Computed values

Task: estimate the r2SCAN result for a Ga substitutional on Al in AlCuRh₂ [No. 123] (1 in every 8 substituted).
Answer: substitution energy 0.71 eV